## Ti3Nb2N6 [P-3m1], (0001) surface
PET-MAD, on structures that it relaxed and DFT didn't results
remark: on (0001), with the saddle 0.72 eV below the gas
MLIP activation barrier Ea for H2O dissociation from the gas phase at MLIP-optimized geometries: 0.00 eV

## Bi26MnThAsSe18S2 [P1], (001)-oriented surface
PET-MAD, on structures that it relaxed and DFT didn't results
remark: on the Bi side of (001), nearest to Bi
MLIP activation barrier Ea for H2O dissociation from the gas phase at MLIP-optimized geometries: 2.56 eV
activation energy for H2O* dissociation (ML potential energies and geometries): 2.64 eV
energy of the H2O dissociation transition state, optimised and evaluated with a machine-learned interatomic potential: 2.56 eV

## yttrium germanide (Y2Ge5) [Pmmn], (112)-oriented surface
PET-MAD, on structures that it relaxed and DFT didn't results
remark: on (112), with the saddle 0.62 eV below the gas
MLIP activation barrier Ea for H2O dissociation from the gas phase at MLIP-optimized geometries: 0.00 eV

## Ni11Pt20Cu4Au4Zn3 [Cmmm], (100)-oriented surface
PET-MAD, on structures that it relaxed and DFT didn't results
remark: on (100), next to Au
MLIP activation barrier Ea for H2O dissociation from the gas phase at MLIP-optimized geometries: 1.49 eV
activation energy for H2O* dissociation (ML potential energies and geometries): 1.68 eV
energy of the H2O dissociation transition state, optimised and evaluated with a machine-learned interatomic potential: 1.49 eV
dissociative adsorption energy of H2O with fragments on neighboring sites, relaxed and evaluated with a machine-learned potential: 1.06 eV